Simulation summary

Within PBE+D3(BJ), W₂Re₂S₄TeSe₃ (Pm, monoclinic) (at a pressure of 0.5 GPa) is found to have a longest Re–neighbour distance in the first coordination sphere of 2.949 Å and a volume strain εV of -0.952 %.

Within PBEsol, Re2RuPtSi2 (Pmn21) (+0.8% biaxial strain in the (010) plane) is found to have a longest Re–neighbour distance in the first coordination sphere of 2.579 Å.

Within PBE+D3(BJ), Mo₃ReS₈ (Imm2, orthorhombic) (biaxially strained by +2% in the (001) plane) is found to have a longest Re–neighbour distance in the first coordination sphere of 2.409 Å and an out-of-plane strain ε⊥ for the (001) orientation of -0.554 %.

Within rev-vdW-DF2, MoReSn₂S₈ (Pmm2, orthorhombic) (+0.5% strain applied along the [001] axis) is found to have a longest Re–neighbour distance in the first coordination sphere of 2.412 Å and a ⟨ε⊥⟩ of -0.110 %.

RePtS₂Te₂ (Imm2, orthorhombic) (biaxially strained by -2% in the (100) plane) was studied in PBEsol, where its longest Re–neighbour distance in the first coordination sphere equals 2.790 Å and its out-of-plane strain ε⊥ for the (100) orientation equals 0.803 %.

MoReS2Te2 (Pm) (at 8 GPa) was studied in PBE+D3(BJ), where its longest Re–neighbour distance in the first coordination sphere equals 2.796 Å and its volume strain εV equals -10.38 %.

Within rev-vdW-DF2, SnReSe₄ (P2/m, monoclinic) (at a pressure of 0.5 GPa) is found to have a longest Re–neighbour distance in the first coordination sphere of 2.544 Å and a volume strain εV of -2.361 %.

Within PBE, Re₃B (Cmcm, orthorhombic) (+2% strain applied along the [010] axis) is found to have a longest Re–neighbour distance in the first coordination sphere of 2.262 Å and a ⟨ε⊥⟩ of -0.641 %.

Within PBE, ReAl₆ (Cmcm, orthorhombic) is found to have a longest Re–neighbour distance in the first coordination sphere of 2.671 Å.